DFT results

At the transition-state theory on optB88-vdW//r2SCAN+rVV10 level, the reaction O-H* + benzaldehyde → O-(benzaldehyde·H)* on a-SiO<sub>2</sub> (4.1 OH/nm²) (A = 1.45 nm², P = 10 Pa) (remark: r2SCAN+rVV10 missed its lab check on sticking probabilities; one patch of a glass that a learned potential made; the slab has a lower form) shows a Arrhenius activation energy of the reaction from the adsorbed state (250 °C) of 1.38 eV, a log10 of the rate constant of the reaction from the adsorbed state in s⁻¹ (250 °C) of -0.4, a log10 of the reverse rate constant in s⁻¹ (250 °C) of 6.1 and a log10 of the forward rate per site in s⁻¹, ignoring the reverse reaction (250 °C) of -1.0.